Mg$_{2}$Ni$_{3}$As(10-10) surface [P6$_{3}$/mmc], 8.6 Å film / PBEsol / workfunction: 4.07 eV
monoclinic fergusonite LuNbO$_{4}$, sodium dopant on a niobium site (Na$_{Nb}$), 1 in 4 / HSE06 / a-axis lattice constant: 7.633 Å / unit-cell parameter b: 11.05 Å / lattice constant c: 5.320 Å / average of the 4 shortest interatomic distances from the doping site: 2.225 Å / volume change per atom: 3.958 %
SnPt2SSe5 [P3m1] / r2SCAN+D3(BJ) / a-axis lattice constant: 3.723 Å / lattice constant c: 16.76 Å
InTe [Fm-3m], sodium dopant on an indium site (Na$_{In}$), 1 in 16 / r²SCAN / density of states within about 0.4 eV of the Fermi energy: 0.408 states/eV per atom
chalcopyrite CdSiAs2 [I-42d] / r²SCAN / V/N: 23.9 A^3/atom
Y$_{4}$AsTe$_{3}$ [Cmmm], nickel dopant on an arsenic site (Ni$_{As}$), 1 in 4 / r²SCAN / a-axis lattice constant: 8.701 Å / unit-cell parameter b: 12.22 Å / lattice constant c: 4.270 Å / average of the 6 shortest interatomic distances from the doping site: 2.683 Å / volume change per atom: 0.257 %
Co$_{7}$Ag$_{5}$Cu$_{2}$ [P3m1] / r²SCAN / density of states within about 0.4 eV of the Fermi energy: 0.598 states/eV per atom / DOS spin polarization near E$_{F}$: -55.47 % / highest spin moment of any atom: 1.958 μ_B
RhPt$_{2}$Al$_{3}$(110) surface [P4/mmm], 4.1 Å film / HSE06 / workfunction: 4.91 eV
Pb$_{2}$ZrTiO$_{6}$ [Cm] / HSE06 / a-axis lattice constant: 5.975 Å / unit-cell parameter b: 5.796 Å / lattice constant c: 7.952 Å
MnFe$_{2}$Ga(110) surface [Fm-3m], 7.9 Å film / HSE06 (remark: not the ground state) / calculated band-gap energy: 0.00 eV
YbAl$_{2}$Si$_{2}$(11-20) surface [P-3m1], 4.1 Å film / HISS+SOC (remark: doubtful: this k-mesh is coarse for a metal) / ionization potential: 4.70 eV
MoCr(110) surface [Pm-3m], 8.4 Å film / r²SCAN / workfunction: 4.70 eV
Ru$_{2}$FeAl [R-3m], cobalt dopant on an iron site (Co$_{Fe}$), 1 in 8 / r²SCAN (remark: doubtful: it includes the strain energy of another functional's geometry) / substitution energy E$_{sub}$: 0.83 eV
Hg4SiSe6 [Cc], Bi substituting for Si, 1 in 4 / PBEsol / a-axis lattice constant: 12.89 Å / unit-cell parameter b: 7.547 Å / lattice constant c: 12.82 Å / average of the 4 shortest interatomic distances from the doping site: 2.658 Å / volume change per atom: 2.522 %
Fe [Fm-3m] / LDA (remark: doubtful) / highest spin moment of any atom: 0.000 μ_B; vs lab value: Fe (γ, Fm-3m): ordered moment = 0.7 μB (for Fe, neutron diffraction)
In3GaAs3Sb [Pmm2], neutral In vacancy (next to 3 As and 1 Sb), 32-atom cell, from the pure elements / r²SCAN / formation energy: 2.37 eV
PuGe$_{3}$ [Pm-3m], silicon dopant on a germanium site (Si$_{Ge}$), 4.17% Si / PBEsol (remark: not the ground state) / a-axis lattice constant: 4.174 Å / average of the 12 shortest interatomic distances from the doping site: 2.930 Å / volume change per atom: -0.677 %
YCuAs$_{2}$ [C2/m], neutral copper-on-yttrium antisite defect (Cu$_{Y}$), 32-atom cell / r²SCAN / mean radial displacement of the defect's first coordination shell (positive outward): -0.008 Å / largest host-atom relaxation distance: 0.164 Å
SnGe$_{4}$C [I-4m2] / rMS-RPBEl / density of states within about 0.2 eV of the Fermi energy: 0.194 states/eV per atom
In$_{4}$Al$_{4}$As$_{3}$Sb$_{5}$ [Cm], neutral aluminum monovacancy (V$_{Al}$) (next to 2 As and 2 Sb), 32-atom cell, from the pure elements / PBEsol / formation energy: 2.55 eV
Pb$_{2}$SSe(100) surface [Fmmm], 10.6 Å film / PBEsol / workfunction: 4.35 eV
TiRu$_{6}$Si$_{5}$(010) surface [Cmmm], 6.2 Å film / HSE06 / workfunction: 4.83 eV
CaB2O4 [P1], neutral B vacancy (3-fold site), 28-atom cell / r²SCAN / total spin moment per cell: 1 μ_B / highest spin moment of any atom: 0.716 μ_B
TiCoNiGa [F-43m], tungsten dopant on a titanium site (W$_{Ti}$), 1 in 8 / r²SCAN (remark: doubtful: two programs disagree under PBEsol) / total spin moment per cell: 16.88 μ_B
Zr$_{5}$TiN$_{6}$ [C2/m], niobium dopant on a zirconium site (Nb$_{Zr}$) (site 1 of 3), 1 in 15 / HSE06 (remark: doubtful: it includes the strain energy of another functional's geometry) / substitution energy E$_{sub}$: 1.41 eV
HgPb2Br4 [C2/m] / SOGGA (remark: doubtful: it includes the strain energy of another functional's geometry) / formation energy from the elements: -0.79 eV per atom
Ti3AlC [Pm-3m], Nb substituting for Al, 25% Nb / r²SCAN / a-axis lattice constant: 4.190 Å / average of the 12 shortest interatomic distances from the doping site: 2.955 Å / volume change per atom: 1.697 %
BAl$_{3}$N$_{2}$As$_{2}$ [Cm] / PBEsol / density of states within about 0.4 eV of the Fermi energy: 0.060 states/eV per atom
Cu2InSe2S [Cc], neutral S-on-Se antisite (next to 2 Cu and 2 In), 36-atom cell / BEEF-vdW / density of states within about 0.4 eV of the Fermi energy: 0.498 states/eV per atom
Pd$_{2}$NiTe$_{4}$(001) surface [C2/m], 11.6 Å film / PBEsol / density of states within about 0.2 eV of the Fermi energy: 0.647 states/eV per atom
CsLiCl$_{2}$ [P4/nmm], selenium dopant on a chlorine site (Se$_{Cl}$) (6-fold site), 1 in 16 / HSE06 / calculated max. energy gap near E$_{F}$: 3.978 eV / calculated gap between the highest occupied and lowest unoccupied levels: 0.688 eV / total spin moment per cell: 1 μ_B / highest spin moment of any atom: 0.527 μ_B
Mg5AgZn2 [I4/mcm] / r²SCAN (remark: doubtful: the k-mesh, or the interpolation on it, may be too coarse) / a-axis lattice constant: 7.053 Å / lattice constant c: 12.47 Å